DFT results

crystal	system	method	remark	Gibbs free energy at 25 °C of the upper point relative to the lower point (points taken from the ωB97M-V barrier) [kJ mol⁻¹]
the aqueous oxidation of the Si-H bond of Si(OH)3-H by H2O2 with HCl	3 further explicit waters, etchant at 1 mol/L, its parts already together, multistep oxidation	B3LYP-D4/C-PCM	this method missed its lab check	93.2